Calculated properties

Compound  Symmetry  Method  Result
Co3(C4O4)2(OH)2  C2/m  DFT (r2SCAN)  electron mass (at 28° from [101]) 9.7 m_e; electron mass (along b) 11 m_e; electron mass (at 2° from [10−1]) 16 m_e
barium tetragermanate  P321  DFT (r2SCAN)  electron mass (in the ab plane) 0.40 m_e; electron mass (along c) 0.38 m_e
USr2Li2Te5  C2/m  r²SCAN+rVV10  electron mass (along b) 2.0 m_e; electron mass (at 8° from [101]) 41 m_e
CrLiCs2H6  P-3m1  DFT (r2SCAN)  electron mass (in the ab plane) 1.5 m_e; electron mass (along c) 0.93 m_e
IrSrF6  P-1  DFT (r2SCAN)  electron mass (at 10° from the normal to the bc plane) 7.0 m_e; electron mass (at 15° from b) 15 m_e
C8H2O4Cl4  P21/c  r²SCAN+rVV10  electron mass (along b) 6.6 m_e; electron mass (along a) 7.3 m_e
SnHfMn2O6  R3  r²SCAN+U  electron mass (in the ab plane) 0.35 m_e; electron mass (along c) 0.41 m_e
CdLiFrSe2  I-4m2  r²SCAN+rVV10  electron mass (in the ab plane) 0.19 m_e; electron mass (along c) 0.21 m_e
SnHgRb2Te4  I-42m  r²SCAN+rVV10  electron mass (in the ab plane) 0.30 m_e; electron mass (along c) 0.28 m_e
ZnSrBaF6  P-31c  DFT (r2SCAN)  electron mass (in the ab plane) 0.55 m_e; electron mass (along c) 0.54 m_e
C21H15FO2S  P21  r²SCAN+rVV10  electron mass (at 15° from the normal to the bc plane) 8.6 m_e; electron mass (along b) 8.7 m_e; electron mass (at 15° from c) 16 m_e
Sn3Ti2O10  Cmm2  DFT (r2SCAN)  electron mass (along a) 1.6 m_e; electron mass (along b) 1.8 m_e; electron mass (along c) 3.5 m_e
KSbBrF3  P-1  DFT (r2SCAN)  electron mass (at 8° from a) 0.58 m_e; electron mass (at 14° from the normal to the ac plane) 0.99 m_e; electron mass (at 13° from the normal to the ab plane) 1.7 m_e
C11H15N3O2  C2/c  r²SCAN+rVV10  electron mass (along c) 1.4 m_e
NpPbCsO6  Imma  DFT (r2SCAN)  electron mass (along b) 23 m_e
C12H21ClN2O  P-1  r²SCAN+rVV10  electron mass (at 22° from [1−11]) 6.4 m_e; electron mass (at 19° from [1−1−1]) 19 m_e
Eu5B3O9Cl  C2221  DFT (r2SCAN)  electron mass (along c) 0.66 m_e; electron mass (along b) 0.74 m_e; electron mass (along a) 0.82 m_e
PdBaKH3  P63/mmc  DFT (r2SCAN)  electron mass (in the ab plane) 4.9 m_e; electron mass (along c) 0.27 m_e
UMgPb2O6  P21/c  DFT (r2SCAN)  electron mass (at 10° from the normal to the ab plane) 8.3 m_e; electron mass (along b) 11 m_e; electron mass (at 10° from a) 20 m_e
C10H24Br2GeP2  C2/c  r²SCAN+rVV10  electron mass (at 2° from [10−1]) 3.3 m_e; electron mass (along b) 4.6 m_e; electron mass (at 11° from [101]) 4.7 m_e
RaCuCmO2(BO3)  P4bm  DFT (r2SCAN)  electron mass (in the ab plane) 0.68 m_e; electron mass (along c) 48 m_e
C6H10O5  C2  r²SCAN+rVV10  electron mass (at 14° from [101]) 6.0 m_e; electron mass (along b) 43 m_e; electron mass (at 31° from c) 48 m_e
Na2BiAuCl6  P1  r²SCAN+rVV10  electron mass (at 6° from [1−10]) 0.71 m_e; electron mass (at 3° from [110]) 1.4 m_e; electron mass (at 6° from the normal to the ab plane) 5.6 m_e
Nb2NiCa2O8  C2/c  r²SCAN+U  electron mass (along c) 2.8 m_e; electron mass (along b) 7.0 m_e
KH3PO3F  P21/c  DFT (r2SCAN)  electron mass (at 18° from the normal to the ab plane) 1.0 m_e; electron mass (along b) 4.9 m_e; electron mass (at 18° from a) 5.3 m_e
oxyapatite (Ca10O25P6)  -  DFT (r2SCAN)  electron mass (in the ab plane) 1.2 m_e; electron mass (along c) 0.98 m_e
hafnium(IV) nitride  R-3m  DFT (r2SCAN)  electron mass (in the ab plane) 0.58 m_e; electron mass (along c) 0.79 m_e
C31H26N2O4S2  P1  r²SCAN+rVV10  electron mass (along a) 1.5 m_e
distrontium cuprate  Immm  DFT (r2SCAN)  electron mass (along b) 0.67 m_e; electron mass (along c) 5.8 m_e
yttrium thiophosphate  P-1  r²SCAN+rVV10  electron mass (at 26° from a) 0.65 m_e; electron mass (at 21° from the normal to the ac plane) 0.91 m_e; electron mass (at 20° from c) 3.7 m_e
C16H28N10O10Zn  P-1  r²SCAN+rVV10  electron mass (at 10° from a) 7.5 m_e; electron mass (at 4° from b) 37 m_e
Tl2GeCl4F2  C2/m  r²SCAN+rVV10  electron mass (along b) 0.69 m_e; electron mass (at 6° from a) 1.3 m_e; electron mass (at 6° from the normal to the ab plane) 5.8 m_e